Calculated properties

Within r2SCAN, LiZn2ScO4 in I-42m is found to have a formation enthalpy of -2.4 eV per atom.
rock-salt SrO in Fm-3m was studied in DD-r²SCANH, where its theoretical Eg equals 5.9 eV. When SrO (Fm-3m) is measured, the band gap is 5.8 eV.
Within rMS-RPBEl, dizirconium silicide in Pnma, no. 62 is found to have a DOS near EF (about ±0.4 eV) of 0.951 states/eV per atom.
GaAl4NP4 in Imm2, no. 44 ([001] axis strained uniaxially by +1%) was studied in PBEsol, where its theoretical lowest direct band-gap energy E_dir equals 0.541 eV.
Within BEEF-vdW, Ag2PtMn in P4/mmm, no. 123 (under 2.5 GPa pressure) is found to have an average volume per atom of 17 Å³/atom.
Within WC, BiInCs2Br6 in Fm-3m, no. 225 (under biaxial strain of -2% in the (001) plane) is found to have a theoretical Eg of 0.5 eV.
Within r2SCAN, Ti2W2N3 in I4/mmm is found to have an average volume per atom of 11 Å³/atom.
TiMoSi2C4 in P3m1 was studied in PBEsol, where its bulk modulus equals 205 GPa.
Within r²SCAN0, Al6P2AsSb3 in P3m1, no. 156 is found to have a theoretical lowest direct band-gap energy E_dir of 1.826 eV.
PtMnBa2N in P4/mmm, no. 123 (under 4 GPa pressure) was studied in r²SCAN+rVV10 (remark: doubtful: differences from other cells or methods may come from unequal k-meshes, smearings or other settings), where its largest atomic spin magnetic moment equals 3.269 Bohr magnetons.
Within HSE06, Sc2BaS4O12 in P-1, no. 2 (at the lattice parameters of BaSc2Se4O12) is found to have a theoretical Eg of 5.1 eV.
Within MACE-MPA-0 (machine-learned potential), La4PdAuSn8 in Cm (remark: without LO-TO splitting) is found to have a highest phonon wavenumber at q = 0 (without LO–TO splitting) of 193 cm⁻¹.